Calculated properties

crystal & case & theory & remark & Ti 2p3/2 relative binding energy (substrate line set to zero) [eV] \\
\hline
bare TiN(100) surface & surface Ti atom (bonded to 5 N, and to O of the adsorbate; 0.1 Å below the adsorbate-free surface's top heavy atom; one of 4 alike) beside the adsorbed product of the step W(CO)6 → W(CO)5* + CO*, coverage 0.86 per nm² & PBEsol ΔSCF on r²SCAN+rVV10 geometries & its lab check passed, but had no case like this; the program warned about the relaxation's electronic state; the product may have lower forms & 0.19 \\
hydroxylated anatase TiO2(001), with 4.7 terminal OH per nm² & surface Ti atom (bonded to 6 O; 1.4 Å below the adsorbate-free surface's top heavy atom) beside reacted XeF2 (split into Xe (with no bond to the surface) and 2 × F (on Ti)), coverage 0.78 per nm² & HSE06 ΔSCF on r²SCAN+rVV10 geometries & its lab check passed, but had no case like this; the real surface's full reconstruction is left out; other products may be lower; less sure for a transition metal in a compound & -0.33 \\